[r2SCAN+D3(BJ)] Sn3GeS2Se6 (space group P3m1, trigonal), -2.4% uniaxial deformation along [1-100] (remark: without LO-TO splitting): maximum zone-center phonon frequency (no LO-TO splitting) = 339 cm^-1
[r2SCAN meta-GGA] TaMn4Ru (space group F-43m), +2% biaxial strain in the (111) plane: lowest optical phonon frequency at Γ (imaginary shown as negative) = 90.19 cm^-1
[HSE06 hybrid DFT] yttrium indium gallium nitride (YIn4GaN6) (space group C2/m, monoclinic): mass per unit volume = 7.856 g cm⁻³, ⟨d_NN⟩ = 2.254 Å, lattice parameter along the a axis = 16.93 Å, unit-cell edge length b = 3.271 Å, length of lattice vector c = 5.675 Å, angle between the a and c axes of the conventional cell = 109.3 °
[HSE06 hybrid DFT] intermetallic Sc2RuCd2 (space group I4/mmm, tetragonal): formation energy = -0.53 eV/atom